r2SCANh predicts that Zn16Si8O31Se [P1] has a formation energy per atom of -2.21 eV per atom.